EuTiO$_{3}$Cl (C2/m) by r2SCAN and HSE06 => strongest infrared line 326 cm-1, strongest infrared line's intensity 1272 km/mol, total infrared intensity 7046 km/mol, highest polar longitudinal frequency 796 cm-1
BaSrO$_{2}$ (P4/mmm) by r2SCAN meta-GGA => strongest infrared line 78 cm-1, strongest infrared line's intensity 891 km/mol, total infrared intensity 2777 km/mol, highest polar longitudinal frequency 450 cm-1